* amorphous In-Ga-Zn oxide (In:Ga:Zn = 1:1:4), O atom (bonded to 1 In and 3 Zn; 3.04 Å from the defect) at an O vacancy (charge 0; the missing O was bonded to 4 Zn; nearest metals Zn at 1.7 Å, Zn at 1.9 Å, Zn at 1.9 Å, Zn at 3.0 Å and In at 3.4 Å): r²SCAN (remark: such values missed their lab check; a learned potential made the glass) quadrupole coupling C_Q of ¹⁷O 3.50 MHz, field-gradient asymmetry η 0.60